DFT results

| crystal | symmetry | theory | result |
|---|---|---|---|
| Tl2WO4 | P-3m1 | r2SCAN | electronic dielectric constant 4.00; minimum optical phonon frequency at q = 0 -72 cm^-1; maximum zone-center phonon frequency with LO-TO splitting 944 cm^-1 |
| Ba2Ge2TeO9 | No. 23 | r2SCAN | electronic dielectric constant 3.62; minimum optical phonon frequency at q = 0 69 cm^-1; maximum zone-center phonon frequency with LO-TO splitting 731 cm^-1; mean infrared-active phonon frequency 187 cm^-1 |
| RbScO2 | No. 194 | HSE06 | electronic dielectric constant 3.55; minimum optical phonon frequency at q = 0 68 cm^-1; maximum zone-center phonon frequency with LO-TO splitting 611 cm^-1 |
| Li6Zr4S11 | P-1 | r2SCAN | electronic dielectric constant 7.42; minimum optical phonon frequency at q = 0 74 cm^-1; maximum zone-center phonon frequency with LO-TO splitting 435 cm^-1; mean infrared-active phonon frequency 89 cm^-1 |
| Na3YCl6 | No. 148 | r2SCAN | electronic dielectric constant 2.54 |
| TlBeF3 | No. 36 | r2SCAN | electronic dielectric constant 2.61; minimum optical phonon frequency at q = 0 40 cm^-1; maximum zone-center phonon frequency with LO-TO splitting 959 cm^-1 |
| Al(CN2)F | Pmmm | HSE06 | electronic dielectric constant 2.87; minimum optical phonon frequency at q = 0 251 cm^-1; maximum zone-center phonon frequency with LO-TO splitting 2382 cm^-1 |
| Ba2PtTe | R-3m | r2SCAN | electronic dielectric constant 7.43 |